Calculated properties

Crystal; Space group; System; Theory; Result; measured
GeLaMgSi; #141; -; r²SCAN; "ρ_calc 4.96 g/cc; energy above the convex hull of competing phases -23 meV atom⁻¹; E_coh 4.24 eV atom⁻¹; DOS at the Fermi level 0.21 per eV per atom"; -
cupric sulfide (CuS); #166; ISPIN = 1; r²SCAN; "ρ_calc 4.63 g/cc; E_coh 3.64 eV atom⁻¹; DOS at the Fermi level 0.281 per eV per atom"; "CuS (P63/mmc): cohesive energy 668 kJ/mol, or 3.46 eV per atom (heats of formation); CuS (covellite, P63/mmc): density 4.6 g/cm³"
Ir4Tc; #87; -; revTPSS; "ρ_calc 20.60 g/cc; DOS at the Fermi level 0.84 per eV per atom"; -
tetragonal strontium nickel tungstate; -; -; r²SCAN; "ρ_calc 6.98 g/cc; energy above the convex hull of competing phases -36 meV atom⁻¹; E_coh 5.95 eV atom⁻¹"; Sr2NiWO6 (tetragonal double perovskite, I4/m): density 6.97 g/cm³ (powder, nanostructure, 292 K, X-ray density, nanocrystalline, 49 nm crystallites, XRD Rietveld refinement)
Sc5Te5Se; C2/m; -; r²SCAN; "ρ_calc 5.38 g/cc; energy above the convex hull of competing phases 58 meV atom⁻¹; E_coh 4.54 eV atom⁻¹; DOS at the Fermi level 0.48 per eV per atom"; -
NbSbSi; #129; -; r²SCAN; "ρ_calc 7.34 g/cc; energy above the convex hull of competing phases -26 meV atom⁻¹; E_coh 4.99 eV atom⁻¹; DOS at the Fermi level 0.16 per eV per atom"; -
AlCNb2 MAX phase; #194; -; r²SCAN; "ρ_calc 6.41 g/cc; energy above the convex hull of competing phases 1 meV atom⁻¹; E_coh 6.61 eV atom⁻¹; DOS at the Fermi level 0.39 per eV per atom"; density 6.5 g/cm³
ZrSeS; P-3m1; -; rev-vdW-DF2; "ρ_calc 4.71 g/cc; energy above the convex hull of competing phases 5 meV atom⁻¹"; -
beta-molybdenum digermanide; #139; -; r²SCAN; "ρ_calc 8.88 g/cc; energy above the convex hull of competing phases 47 meV atom⁻¹; E_coh 4.56 eV atom⁻¹; DOS at the Fermi level 0.12 per eV per atom"; density 8.91 g/cm³ (β, MoSi2 type, calculated from X-ray cell)
LiMn2Ni9; #123; -; r²SCAN; "ρ_calc 8.16 g/cc; energy above the convex hull of competing phases 32 meV atom⁻¹; E_coh 4.26 eV atom⁻¹; DOS at the Fermi level 0.59 per eV per atom"; -
BaBiRh; #12; -; GGA-PBEsol; "ρ_calc 8.68 g/cc; energy above the convex hull of competing phases 36 meV atom⁻¹; DOS at the Fermi level 0.45 per eV per atom"; -
C3Hf2Nb2; #12; -; r²SCAN; "ρ_calc 10.22 g/cc; energy above the convex hull of competing phases 19 meV atom⁻¹; E_coh 7.79 eV atom⁻¹; DOS at the Fermi level 0.30 per eV per atom"; -